First-principles data

PON (I41/a) / DFT (r2SCAN) / average volume per atom: 15.9 Å³ per atom
CuCd2GaS4 (Cm) / DFT (r2SCAN) / r2SCAN-BTE κ_l ∥ a at room temperature: 2.33 W/(m·K) / lattice thermal conductivity along the b axis at room temperature (BTE, r2SCAN): 3.08 W/(m·K) / lattice thermal conductivity κ_L in the c direction at room temperature from the phonon BTE with the r2SCAN functional: 1.88 W/(m·K) / phonon mean free path at which the normalized cumulative κ_L reaches 0.5 (BTE with r2SCAN, T = 300 K): 47.9 nm / average lattice thermal conductivity κ_L at room temperature without isotope scattering (Boltzmann transport equation, r2SCAN): 2.50 W/(m·K) / four-phonon scattering fraction for heat-carrying modes at room temperature from the Boltzmann transport equation with r2SCAN: 22.2 %
ThSi2 (11-20) (P6/mmm) / DFT (r2SCAN) / electron work function: 3.71 eV
Mg2PdCuSnSb (R3m) / r2SCAN+rVV10 / ΔE_f: -0.42 eV atom⁻¹